According to ωB97X-D3(BJ), the gas-phase protolysis Sc(Me-amd)Cp2 + HI → Sc(Me-amd)CpI + CpH (Me-amd: N,N'-dimethylacetamidinate) has a reacting Sc-C bond length in reactant 1 of 2.47 angstrom, a Sc-C Mayer BO (reacting bond, reactant 1) of 1.74, a q_Hirshfeld(Sc) in the first reactant of 0.42 e, a r(H-I) for the reacting bond of reactant 2 of 1.61 angstrom and a Mayer bond index for the H-I bond that reacts in the second reactant of 0.99.